| crystal | symmetry | system | functional | result |
|---|---|---|---|---|
| Pt₅CuP | P4/mmm, no. 123 | neutral copper-on-platinum antisite defect (Cu_Pt) (11-fold site), 28-atom supercell | HSE | electronic DOS in a window of about ±0.4 eV centered on the Fermi energy 0.509 states/eV per atom |
| ScZrSnC | P6₃mc, no. 186 | - | PET-OMat-S (machine-learned potential) | formation energy per atom -0.8 eV/atom |
| Li2BeGeSe4 | I-4 | - | HSE | directionally averaged hole effective mass (harmonic mean) 0.459 m_e |
| KLiMgO₂ | C2/m, no. 12 | neutral oxygen vacancy defect (Vac_O) (5-fold site), 30-atom host supercell, chemical potentials taken from the elemental phases | SevenNet-l3i5 (machine-learned potential) | defect formation enthalpy ΔHf 6.1 eV |